Computed values

Crystal & Symmetry & Method & Remark & Energy relative to the P3m1 structure [meV/atom] \\
\hline
6H-SiC & P63mc & r2SCAN+rVV10 & doubtful: it includes the strain energy of another functional's geometry & -880.0 \\